First-principles data

Ti<sub>5</sub>Ta(0001) slab [P-62m]
functional: r2SCAN
r2SCAN molecular adsorption energy of CH<sub>4</sub>: -0.15 eV

WC-type hafnium monosulfide(10-11) slab
functional: r2SCAN
r2SCAN molecular adsorption energy of CH<sub>4</sub>: -0.28 eV